Ba2LaBiO6 (C2/m), -4.5% uniaxial strain along [010]; HSE06 (remark: without LO-TO splitting); highest Γ-point phonon frequency: 686 cm⁻¹
Hg5S2Se3 (R3m); Stillinger-Weber (force field) (remark: without LO-TO splitting); highest Γ-point phonon frequency: 339 cm⁻¹
Cd4HgZnS6 (P3m1), on the lattice of Cd4HgZnSe6; MACE-MPA-0 (machine-learned potential) (remark: without LO-TO splitting); highest Γ-point phonon frequency: 239 cm⁻¹
Pb5S3Se2 (Immm); MACE-MPA-0 (machine-learned potential) (remark: without LO-TO splitting); highest Γ-point phonon frequency: 235 cm⁻¹
Be2Zn4S2TeSe3 (C2); r2SCAN (remark: without LO-TO splitting); highest Γ-point phonon frequency: 513 cm⁻¹
In2Al2PSb3 (R3m), -1% biaxial strain in the (0001) plane; r2SCAN (remark: without LO-TO splitting); highest Γ-point phonon frequency: 413 cm⁻¹
MgScZnNi (F-43m); PET-OMat-S (machine-learned potential) (remark: without LO-TO splitting); highest Γ-point phonon frequency: 267 cm⁻¹
Ca2LaInN (P4/mmm); HISS (remark: without LO-TO splitting); highest Γ-point phonon frequency: 244 cm⁻¹